We ran DD-RSH-CAM on substitutional La on the Pb site in galena (lead monosulfide) (remark: a further charge may be stable; this method missed its lab check) and found that its highest thermodynamically stable charge state is 1 e and its q_min (lowest stable charge state) is 0.00 e.

We ran r2SCAN with HSE06 band edges on an Al interstitial defect in MgZn3Se4 (P-43m) (alloy with ordered site occupancies) (remark: a lower state may be missing) and found that its highest thermodynamically stable charge state is 3 e and its q_min (lowest stable charge state) is 0.00 e.

When substitutional Sr on the Al site in GaAl3P4 (P-43m) (alloy with ordered site occupancies) is calculated with r2SCAN with HSE06 band edges (remark: this method missed its lab check), the highest thermodynamically stable charge state is 1 e and the q_min (lowest stable charge state) is -1 e.

We ran HSE06 hybrid DFT on substitutional In on the Hf site in HfO2 (hafnium(IV) oxide) (P4_2/nmc) (remark: a further charge may be stable; not checked against measurements) and found that its highest thermodynamically stable charge state is 1 e and its q_min (lowest stable charge state) is -3 e.

We ran dielectric-dependent range-separated hybrid r2SCAN on isolated Au adatom on an unsupported TiS3 monolayer and found that its q_max (stable charge states) is 1 e and its q_min (stable charge states) is 0.00 e.

We ran DD-RSH-CAM on substitutional Bi on the Ga site in cubic gallium monophosphide and found that its highest thermodynamically stable charge state is 2 e and its q_min (lowest stable charge state) is 0.00 e.

We ran DD-RSH-CAM on Li on Pb's site in PbZrO3 (Pbam) (on the 4g site with 4 O neighbours at a mean 2.50 Å) (remark: this method missed its lab check) and found that its highest thermodynamically stable charge state is 3 e and its q_min (lowest stable charge state) is -1 e.

We ran DD-RSH-CAM on substitutional Si on the Al site in Al2SbAs (P-4m2) (alloy with ordered site occupancies) (remark: this method missed its lab check) and found that its highest thermodynamically stable charge state is 1 e and its q_min (lowest stable charge state) is 0.00 e.